Crystal	Space group	Functional	Average distance from the Pb site to its 3 nearest neighbors [Å]
Y₄Pb₃Si₅	C2, monoclinic	r2SCAN	2.817
PbHgS₂	P2₁/m, monoclinic	r²SCAN+rVV10	2.861
Pb2Te5	C2/m	r2SCAN	3.035